Calculated properties

With GGA-PBEsol, we obtain for TaNbP₂ (space group Pc, no. 7) a Nb–neighbour distance averaged over the 6 closest atoms of 2.520 Å and a Ta–neighbour distance averaged over the 6 closest atoms of 2.519 Å.